Simulation summary

r²SCAN run on NbAu2 in I4/mmm, (001) surface, 6.0 Å film finished: average distance from each atom to its closest neighbor = 2.847 Å, slab thickness d between the centres of the outermost atoms = 3.934 Å, closest atom–atom distance = 2.847 Å
r²SCAN run on CoPtF6 (10-10) in R-3, #148, film thickness 7.2 Å finished: average distance from each atom to its closest neighbor = 1.885 Å, slab thickness d between the centres of the outermost atoms = 8.666 Å, closest atom–atom distance = 1.725 Å
PBEsol run on TaRuRhGe, (100) film, about 8 Å thick, with Pt for the outermost Rh finished: average distance from each atom to its closest neighbor = 2.603 Å, vertical distance between the top and bottom atoms = 6.307 Å, nearest-neighbor distance between a substituted site and the rest of the film = 2.667 Å
PBEsol run on Y2FeGa6, (111) film, about 15 Å thick (on the ordered crystal's own axes), with Zn for the outermost Ga finished: average distance from each atom to its closest neighbor = 2.526 Å, vertical distance between the top and bottom atoms = 12.77 Å, nearest-neighbor distance between a substituted site and the rest of the film = 2.394 Å
r²SCAN run on YPd3Au4 (100) in I4/mmm, #139, film thickness 4.1 Å finished: average distance from each atom to its closest neighbor = 2.794 Å, slab thickness d between the centres of the outermost atoms = 2.476 Å, closest atom–atom distance = 2.765 Å
r²SCAN run on HgGe2S2 (11-20) in R-3m, #166, film thickness 3.6 Å finished: average distance from each atom to its closest neighbor = 2.474 Å, slab thickness d between the centres of the outermost atoms = 1.609 Å, closest atom–atom distance = 2.237 Å
r²SCAN run on Ba2RhNi (11-20) in R3m, #160, film thickness 6.4 Å finished: average distance from each atom to its closest neighbor = 2.716 Å, slab thickness d between the centres of the outermost atoms = 4.522 Å, closest atom–atom distance = 2.299 Å
r²SCAN run on Sc5S2 (110) in C2/c, #15, film thickness 11.0 Å finished: average distance from each atom to its closest neighbor = 2.564 Å, slab thickness d between the centres of the outermost atoms = 10.55 Å, closest atom–atom distance = 2.510 Å
HSE06 run on Mg2AgGaSe4 (100) in I-42m, #121, film thickness 6.0 Å finished: average distance from each atom to its closest neighbor = 2.409 Å, slab thickness d between the centres of the outermost atoms = 6.285 Å, closest atom–atom distance = 2.313 Å
r²SCAN run on Fe4PtPd2Ni3 (110) in P4mm, #99, film thickness 3.7 Å finished: average distance from each atom to its closest neighbor = 2.438 Å, slab thickness d between the centres of the outermost atoms = 2.393 Å, closest atom–atom distance = 2.362 Å
PBEsol run on Ni3Fe (110) in P4/mmm, #123, film thickness 3.5 Å finished: average distance from each atom to its closest neighbor = 2.370 Å, slab thickness d between the centres of the outermost atoms = 1.778 Å, closest atom–atom distance = 2.347 Å
PBEsol run on Mn2Fe5Co (11-20) in P-6m2, #187, film thickness 6.1 Å (remark: doubtful) finished: average distance from each atom to its closest neighbor = 2.339 Å, slab thickness d between the centres of the outermost atoms = 4.936 Å, closest atom–atom distance = 2.290 Å
r²SCAN run on Rh6CoPt2 (100) in C2/m, #12, film thickness 16.2 Å finished: average distance from each atom to its closest neighbor = 2.627 Å, slab thickness d between the centres of the outermost atoms = 15.36 Å, closest atom–atom distance = 2.521 Å
PBEsol run on SmAgPb (10-10) in P63mc, #186, film thickness 4.2 Å finished: average distance from each atom to its closest neighbor = 2.963 Å, slab thickness d between the centres of the outermost atoms = 3.012 Å, closest atom–atom distance = 2.795 Å
PBEsol run on Ni3GeSi2, film with its surfaces parallel to the (001) planes, thickness ≈ 8 Å, indexed as {101} in the underlying tetragonal cell, Co substituted for the outermost Ni finished: average distance from each atom to its closest neighbor = 2.261 Å, vertical distance between the top and bottom atoms = 6.608 Å, nearest-neighbor distance between a substituted site and the rest of the film = 2.191 Å
r²SCAN run on nickel monoboride (001) in Cmcm, #63, film thickness 10.4 Å finished: average distance from each atom to its closest neighbor = 1.928 Å, slab thickness d between the centres of the outermost atoms = 8.795 Å, closest atom–atom distance = 1.782 Å
r²SCAN run on Ag5Al3 (11-20) in R3m, #160, film thickness 7.3 Å finished: average distance from each atom to its closest neighbor = 2.708 Å, slab thickness d between the centres of the outermost atoms = 5.766 Å, closest atom–atom distance = 2.652 Å
r²SCAN run on Hf3Ge2 (101) in P4/mbm, #127, film thickness 4.9 Å finished: average distance from each atom to its closest neighbor = 2.673 Å, slab thickness d between the centres of the outermost atoms = 4.207 Å, closest atom–atom distance = 2.592 Å
r²SCAN run on Ti2Ni (001) in I4/mmm, #139, film thickness 14.4 Å finished: average distance from each atom to its closest neighbor = 2.605 Å, slab thickness d between the centres of the outermost atoms = 12.78 Å, closest atom–atom distance = 2.597 Å
PBEsol run on Ag2AuVS4 (100) in I-42m, #121, film thickness 5.5 Å finished: average distance from each atom to its closest neighbor = 2.232 Å, slab thickness d between the centres of the outermost atoms = 6.144 Å, closest atom–atom distance = 2.113 Å
r²SCAN run on TaPd2Cu (100) in I4/mmm, #139, film thickness 7.7 Å finished: average distance from each atom to its closest neighbor = 2.638 Å, slab thickness d between the centres of the outermost atoms = 5.792 Å, closest atom–atom distance = 2.629 Å
r²SCAN run on ordered Hf1.5Zr0.5CSn (11-20) in P3m1, #156, film thickness 8.3 Å finished: average distance from each atom to its closest neighbor = 2.396 Å, slab thickness d between the centres of the outermost atoms = 6.780 Å, closest atom–atom distance = 2.145 Å
r²SCAN run on Sc6Zr2Ag (10-10) in P-62m, #189, film thickness 14.6 Å finished: average distance from each atom to its closest neighbor = 2.957 Å, slab thickness d between the centres of the outermost atoms = 12.91 Å, closest atom–atom distance = 2.744 Å
PBEsol run on Mg2Eu in P63/mmc, (10-10) surface, 16.2 Å film finished: average distance from each atom to its closest neighbor = 3.227 Å, slab thickness d between the centres of the outermost atoms = 14.42 Å, closest atom–atom distance = 3.044 Å